DFT results

Compound	Case	Method	Remark	Energy of the transition state less that on the clean surface, both relative to the gas [eV]
reaction Ru(C2H5)Cp(CO)2* → Ru(cyclo[CCHCHCHCH])(C2H5)(CO)2* + H* on Ru(10-15) precovered with 8.9 O per nm²	1.69 nm² cell	r²SCAN+rVV10//rev-vdW-DF2	the same calculation in rev-vdW-DF2 missed its lab check on clean surfaces' barriers; the layer has a lower arrangement that the search missed; the layer rearranges into a higher form than its reference, and a lower one may exist; the search may have missed a lower arrangement of the layer; it binds differently on the clean surface	2.26
adsorbed CH3OH splitting into adsorbed CH3 and OH on Ir(211) predosed with 1.6 (Cp) per nm²	1.82 nm² cell	r²SCAN+rVV10//rev-vdW-DF2	the same calculation in rev-vdW-DF2 missed its lab check on clean surfaces' barriers; the clean surface's cell may differ in width	0.11